Simulation summary

Compound; System; Method; Remark; Minimum segregation energy over all sites, relative to the most stable bulk Rh site (negative if bound) [eV]
W-decorated Σ11 (113)[1-10] STGB of FCC Rh; 1.19 solute atoms per nm²; r2SCAN meta-GGA; "this method missed its lab check; the solute's site lies off the boundary plane"; -0.01